Simulation summary

Ti3CN2 (Immm); GGA-PBEsol; cell length a 2.994 Å; cell parameter along the b axis 4.227 Å; c 8.993 Å; calculated density 5.358 g/cm3; average nearest-neighbor distance ⟨d_NN⟩ 2.111 Å; minimum interatomic distance 2.108 Å
β-Si₃N₄ (0001) surface, film thickness 7.3 Å; PBEsol+D3; theoretical minimum direct band gap 1.793 eV; vs measured: bulk Si3N4 (γ, spinel, Fd-3m): band gap = 5.05 eV